r2SCAN+rVV10 predicts that the reaction O-H* + Si2Cl6 → O-Si(SiCl3)Cl2* + HCl (first ligand exchange; SiCl3 = trichlorosilyl) on OH/H₂O-terminated GaN(0001) in a 3:1 ratio over all outermost Ga atoms (1.05 nm² cell) (remark: the polar slab has an unscreened field) has a Bader charge of the reacting Si atom at the transition state of 2.46 e and a Bader charge of the reacting Cl atom at the transition state of -0.75 e. r2SCAN+rVV10 predicts that the etch step (*N)2SiF2 + COF2(g) → (*N)SiF3 + *N(COF) (COF2 breaking the Si-N back bond; once the site has reacted with 1 HF; the site also has a dative bond to *NH2) on β-Si₃N₄(0001) with a mixed termination of 6.0 NH and 6.0 F per nm² (1.50 nm² cell) (remark: charges from the smooth valence density) has a Bader charge of the reacting Si atom at the transition state of 3.19 e, a Bader charge of the reacting N atom at the transition state of -1.96 e, a Bader charge of the reacting C atom at the transition state of 2.11 e and a Bader charge of the reacting F atom at the transition state of -0.64 e.